Computed values

Compound; Space group; Theory; Exfoliation energy without dispersion correction [meV/Å²]
tetragonal CsTa3Ni4Sb2; P4/nmm, #129; r2SCAN+rVV10; 17.2
Ac7O8Te2; I4/mmm; r2SCAN+D4; 36.1